RPBE predicts that the (100) surface of Y3AlBr3 (Pm-3m, No. 221) has a hydrogen adsorption energy calculated with the RPBE functional of -0.13 eV. RPBE predicts that the (001) surface of Dy2Mg2NiCuBi4 (Pmm2) (remark: relaxed again to a volume 13% larger than its try's) has a hydrogen adsorption energy calculated with the RPBE functional of 0.59 eV. RPBE gives the (011) surface of orthorhombic CoP a hydrogen adsorption energy calculated with the RPBE functional of -0.08 eV. RPBE predicts that the (0001) surface of Ir2Pt2Cu (R-3m) (slab: large) has a hydrogen adsorption energy calculated with the RPBE functional of -0.19 eV, an OOH adsorption energy (RPBE) of 4.45 eV and a relative adsorption energy Ead(H) − Ead(OOH) at the RPBE level of -4.64 eV.